Simulation summary

hexagonal Ni4CaBaGe2 [P-6m2], (11-20) face, thickness t = 4.1 Å by DFT (r2SCAN) -> γ_surf 1.2 J/m2
hexagonal NbCaB4 [P6/mmm], (11-20) face, thickness t = 6.2 Å by HSE12s (remark: doubtful: it includes the strain energy of another functional's geometry) -> γ_surf 2.8 J/m2
CoNiCu [P4/nmm], (100) surface, 6.2 Å film by hybrid DFT (HSE06) (remark: doubtful: it includes the strain energy of another functional's geometry) -> γ_surf 1.6 J/m2
cubic Al5Se8 [F-43m], (001) face, thickness t = 5.2 Å by DFT (LDA) (remark: doubtful: it includes the strain energy of another functional's geometry) -> γ_surf 0.3 J/m2
rhombohedral Al2CuNi [R3m], (11-20) face, thickness t = 6.8 Å by SOGGA (remark: doubtful: it includes the strain energy of another functional's geometry) -> γ_surf 1.6 J/m2
tetragonal ordered Hf2Sn0.5Ge0.5 [P4/mcc], (101) face, thickness t = 6.3 Å by hybrid DFT (HSE06) (remark: doubtful: it includes the strain energy of another functional's geometry) -> γ_surf 1.9 J/m2
orthorhombic RbIO2F2 (rubidium difluoroiodate) [Pca21], (100) face, thickness t = 12.7 Å by DFT (PBEsol) -> γ_surf 0.2 J/m2
Hf2Ge [I4/mcm], (101) surface, 4.1 Å film by DFT (r2SCAN) -> γ_surf 2.1 J/m2